Calculated properties

Experiment gives SnS2 (P-3m1) an electron affinity of 4.16 eV (single crystal, 300 K, slight surface contamination, possible band bending, XPS and IPES). Within PBEsol+D3(BJ), a 2D sheet of 4H-SnS2 (space group P63mc) (4L) (remark: doubtful) is found to have an electron affinity of 5.47 eV.
A neutral O vacancy (site 3 of 3) in GeSi3O8 (space group Cmmm) (24-atom cell, from the pure elements) was studied in LDA (remark: doubtful: it includes the strain energy of another functional's geometry), where its formation energy equals 7.08 eV.
Experiment gives CoSi (P213) a work function of 4.87 eV (polycrystal). Within vdW-DF, a B2 CoSi(110) slab (t_film = 11.7 Å) is found to have a work function of 4.74 eV.
Within GGA-PBE, SnGe (tin germanide) (space group Imm2) (remark: doubtful: it relaxed to a cell whose proportions differ from the given one's by over 8%) is found to have a density of states within about 0.4 eV of the Fermi level of 0.139 states/eV per atom.